Calculated properties

Crystal, Symmetry, Case, Functional, Remark, E_surf [J m-2]
Ge2LaNi2 (100), "I4/mmm, tetragonal", 8.3 Å thick layer, GGA-PBE, doubtful: it includes the strain energy of another functional's geometry, 1.19
Al2GaInN4 (100), "I-4, tetragonal", 9.1 Å thick layer, GGA-PBEsol, -, 2.62